{"formula": "rutile titanium dioxide", "sg": "P42/mnm, No. 136", "case": "Ga-H pair (Ga_Ti–H_i), charge -1, spin 1/2, about C1 symmetry, nucleus: Ti with 6 O at 1.86 to 2.05 Å, 2.88 Å from the atom with the most spin", "xc": "r2SCAN on HSE06 geometries", "remark": "hardly checked against measurements for such a metal; much of the isotropic part may be the PAW potential's error; the orbital term is left out, and may be large; in a test radical the isotropic part was over 25% off the all-electron value", "isotropic ⁴⁷Ti hyperfine coupling a [MHz]": 1.05}